| Compound | Symmetry | Case | Functional | Remark | Work function Φ [eV] |
|---|---|---|---|---|---|
| Ta2ZrHfSi2 | - | (100)-oriented film, ca. 8 Å thick, outermost tantalum exchanged for molybdenum | LDA | doubtful | 4.48 |
| AgPd2Ti2(100) surface | P4/mbm | 14.8 Å thick film | optB88-vdW | - | 4.13 |
| Y4Co4Ga | C2/m | (010) surface, 6.0 Å film | HISS | doubtful | 3.48 |
| In2ZnPd2 | - | (100)-oriented film, ≈10-Å-thick layer, indices in the ordered crystal's lattice basis | r²SCAN | - | 4.46 |